DFT results

[LAK] Ir7Pt (space group Fmm2): average DOS within approximately ±0.2 eV of the Fermi level = 1.220 states/eV per atom
[LAK] lanthanum iridium tin silicide LaIr2SnSi (space group I4mm, tetragonal): average DOS within approximately ±0.2 eV of the Fermi level = 0.303 states/eV per atom
[DFT-LDA] Y-Ni-Mn-Al compound Y3Ni2MnAl3 (space group P-62m, hexagonal), -2.25% (0001) biaxial strain: average DOS within approximately ±0.2 eV of the Fermi level = 0.854 states/eV per atom, DOS spin polarization near EF = -6.75 %, largest local magnetic moment (spin contribution) = 2.301 μB
[r2SCAN+SOC] W-Nb compound W4Nb5 (space group P-3m1, trigonal): average DOS within approximately ±0.2 eV of the Fermi level = 0.707 states/eV per atom
[vdW-DF3-opt1] MgNiN (space group P4/mmm) (remark: doubtful: the average over energy may be far from the value at the Fermi level itself, and can even change the other way): average DOS within approximately ±0.2 eV of the Fermi level = 0.655 states/eV per atom
[rSCAN] TaNbC2 (space group P-3m1) (remark: doubtful): average DOS within approximately ±0.2 eV of the Fermi level = 0.466 states/eV per atom
[DFT-LDA] NiBiNO (space group P4/nmm), at 3 GPa: average DOS within approximately ±0.2 eV of the Fermi level = 0.264 states/eV per atom
[N12] β-WB, +1.2% (001) biaxial strain: average DOS within approximately ±0.2 eV of the Fermi level = 0.428 states/eV per atom, average Fermi velocity = 6.311 10⁵ m/s, energy difference ΔE with respect to the unstrained lattice = 4.989 meV atom⁻¹, mean in-plane stress (negative in compression) = 6.422 GPa
[r2SCAN meta-GGA] ordered Zr1.5Ti0.5HfGe2 (space group Amm2, orthorhombic): average DOS within approximately ±0.2 eV of the Fermi level = 0.733 states/eV per atom
[DFT-LDA] FeCo2PtN (space group P4/mmm), -2% biaxial strain in the (001) plane: average DOS within approximately ±0.2 eV of the Fermi level = 0.988 states/eV per atom, DOS spin polarization near EF = -37.17 %, largest local magnetic moment (spin contribution) = 2.374 μB, energy difference ΔE with respect to the unstrained lattice = 15.35 meV atom⁻¹, mean in-plane stress (negative in compression) = -12.08 GPa
[r2SCAN+rVV10] Mo (space group Im-3m, cubic), uniaxial [001] strain of +2.4%: average DOS within approximately ±0.2 eV of the Fermi level = 0.574 states/eV per atom, average Fermi velocity = 8.261 10⁵ m/s, tension-positive uniaxial stress = 9.709 GPa
[SOGGA] Nb3Ni4 (space group I4/mmm), +1.5% biaxial strain in the (110) plane: average DOS within approximately ±0.2 eV of the Fermi level = 0.700 states/eV per atom
[SG4] Mg6BiSbN (space group F-43m, cubic), (001) in-plane biaxial strain of +3%, no out-of-plane cell relaxation: average DOS within approximately ±0.2 eV of the Fermi level = 0.367 states/eV per atom, energy difference ΔE with respect to the unstrained lattice = 11.42 meV atom⁻¹, mean in-plane stress (negative in compression) = 2.947 GPa
[DFT-LDA] Sr-Ag compound SrAg3 (space group R-3m, rhombohedral): average DOS within approximately ±0.2 eV of the Fermi level = 0.345 states/eV per atom, average Fermi velocity = 8.696 10⁵ m/s
[vdW-DF] zinc silicide Zn8Si (space group I4/mmm, tetragonal), lattice fixed to that of Cu8Si (remark: doubtful: the k-mesh, or the interpolation on it, may be too coarse): average DOS within approximately ±0.2 eV of the Fermi level = 0.236 states/eV per atom
[TM] magnesium copper zinc oxide MgCuZn2O4 (space group I-42m, tetragonal), lattice fixed to that of MgCdZn2O4: average DOS within approximately ±0.2 eV of the Fermi level = 0.584 states/eV per atom, DOS spin polarization near EF = -99.06 %, largest local magnetic moment (spin contribution) = 0.591 μB